[DFT (LDA)] Rh8CoNi (P2/m) (remark: doubtful: it includes the strain energy of another functional's geometry): energy of mixing from Rh4Co and Rh4Ni in the R-3m structure = 0.760 meV/atom